DFT results

compound & space group & functional & total (electronic + ionic) dielectric constant \\
\hline
GeTa3(PO4)6 & R3 & PBEsol+U & 10 \\
LaBiO2S & P21/m & r²SCAN & 28 \\